Computed values

* Zn8AgSc3 (P3m1): r2SCAN+SOC (remark: doubtful: it includes the strain energy of another functional's geometry) enthalpy of mixing ΔH_mix from the P63/mmc end members ScZn2 and AgZn2 -30.94 meV per atom